Simulation summary

Ge(OH)3-OSiH3 + OH⁻ reaction (aqueous, Ge-O cleavage, SiGe oxide cluster model), 3 further explicit waters, etchant at 1 mol/L, associative path by ωB97M-V/C-PCM//B3LYP-D4 (remark: this method missed its lab check; the change with temperature is unreliable) → log10 k (Eyring, per bond, k in s⁻¹, 80 °C, 1 M etchant) 8.2
HfNi2Si2 in No. 139, r2SCAN structure by DFT-r2SCAN → a-axis ρ₀λ figure of merit in the constant-mean-free-path approximation 11.9 ×10⁻¹⁶ Ω m², ρλ along the c axis at constant λ 7.15 ×10⁻¹⁶ Ω m², ρλ (constant λ, from direction-averaged σ) 9.73 ×10⁻¹⁶ Ω m²